Simulation summary

## Sn2GeS6, two-dimensional structure, at the lattice parameters of Sn2GeSe6
PBEsol results
electron affinity: 5.7 eV

## GeSb2Te4, sheet, +2% uniaxial strain along a shortest lattice vector
PBEsol+SOC results
electron affinity: 4.6 eV

## ordered In0.5Ga0.5S, two-dimensional structure
MS2 results
remark: doubtful
electron affinity: 4.0 eV

## In6Se5S, sheet, -2.4% biaxial strain in its plane
HSE06@PBE results
remark: doubtful
electron affinity: 3.8 eV

## ordered Sn0.5Ge0.5S, two-dimensional structure
rev-vdW-DF2 results
electron affinity: 4.0 eV

## ordered Bi2S1.5Te1.5, two-dimensional structure
HSE06@PBE results
electron affinity: 4.8 eV

## antimony selenide (Sb2Se3), two-dimensional structure
LDA results
electron affinity: 4.5 eV

## sodium tetrachlorobismuthate (NaBiCl4), two-dimensional structure, +2% in-plane biaxial strain
LDA results
electron affinity: 5.1 eV

## ordered GeS0.5Se0.5, two-dimensional structure, +0.5% in-plane uniaxial strain perpendicular to the shortest lattice vector
PBEsol results
electron affinity: 3.4 eV

## PtZrSSe3, sheet, -1.5% biaxial strain in its plane
PBE results
remark: doubtful
electron affinity: 4.8 eV

## lithium bromide (LiBr), two-dimensional structure
PBE results
electron affinity: 1.9 eV

## MoSSe, two-dimensional structure, +2% in-plane uniaxial strain perpendicular to the shortest lattice vector
PBEsol results
remark: doubtful
electron affinity: 4.5 eV